DFT results

* Pb3S2Br2(110) surface [C2/m, no. 12], 8.0 Å thick: DFT-HSE06 EA 3.15 eV
* perovskite KTO, Ra incorporated on the K sublattice (RaK), on 1 of 8 sublattice sites: PET-MAD-S 1.6 (machine-learned potential) ΔE_sub -1.28 eV
* Ga2SeS [R3m]: HSE06@PBE theoretical Eg^dir 2.071 eV
* B1 yttrium mononitride, Pt incorporated on the Y sublattice (PtY), on 1 of 16 sublattice sites: DD-RSH-CAM theoretical max. energy gap near EF 0.288 eV, theoretical HOMO-LUMO gap 0.000 eV, total spin magnetic moment of the cell 1 Bohr magnetons, largest local spin magnetic moment μ_spin 0.712 Bohr magnetons; vs experiment: undoped YN (Fm-3m): band gap = 1.5 eV
* CoNi5(010) surface [Cmmm, no. 65], 10.4 Å thick: DFT-PBEsol density of electronic states g(E) within roughly 0.2 eV on either side of the Fermi level 1.365 states/eV per atom, degree of spin polarisation around EF -80.65 %, largest local spin magnetic moment μ_spin 1.777 Bohr magnetons
* SrY2Te4(010) surface [Cmcm, no. 63], 14.2 Å thick: DFT-HSE06 surface energy per unit area 0.93 J m⁻²
* Sc3RuPd2(101) surface [P4/mmm, no. 123], 9.2 Å thick: r²SCAN+rVV10 density of electronic states g(E) within roughly 0.2 eV on either side of the Fermi level 0.604 states/eV per atom
* Sc2InN3 [Cmcm, no. 63], Sn incorporated on the In sublattice (SnIn), Sn doping level: 12.5%: DFT-PBEsol theoretical max. energy gap near EF 0.784 eV, theoretical HOMO-LUMO gap 0.000 eV
* half-Heusler ZrNiGe [F-43m, no. 216], B incorporated on the Ge sublattice (BGe), on 1 of 8 sublattice sites: DFT-HSE06 (remark: doubtful: it includes the strain energy of another functional's geometry) ΔE_sub 3.24 eV
* ordered Ba0.5Sr0.5Cu3O4 [Immm, no. 71]: DFT-r2SCAN (remark: doubtful) largest local spin magnetic moment μ_spin 0.570 Bohr magnetons, mixing enthalpy with respect to Cmmm BaCu3O4 and Cmmm SrCu3O4 2.733 meV per atom
* V7Sn(100) surface [I4/mmm, no. 139], 10.6 Å thick: vdW-DF3-opt1 work function 4.70 eV
* ScTe3, 2D slab: mBEEF work function 4.92 eV
* ordered Sn2CdTe1.5S1.5 [Amm2, no. 38]: DFT (LDA) (remark: doubtful: the cell and its end members may not have kept one structure) mixing enthalpy with respect to I4/mmm Sn2CdS3 and I4/mmm Sn2CdTe3 69.18 meV per atom
* PtCu3 [C2/m, no. 12], neutral Cu vacancy defect (VCu) (site 3 of 3), simulation box of 32 atoms: DFT-PBEsol density of electronic states g(E) within roughly 0.4 eV on either side of the Fermi level 0.368 states/eV per atom
* Ta3MoS7Se [R3m, no. 160], neutral Mo self-interstitial (Mo_i), 36 atoms per supercell, pure elements as reference: MACE-MPA-0 (machine-learned potential) (remark: doubtful: it includes the strain energy of another functional's geometry) formation energy 0.70 eV
* HfNbMn2 [Fm-3m], (110) surface, 4.3 Å film: HISS density of electronic states g(E) within roughly 0.2 eV on either side of the Fermi level 0.504 states/eV per atom, degree of spin polarisation around EF 1.09 %, largest local spin magnetic moment μ_spin 3.565 Bohr magnetons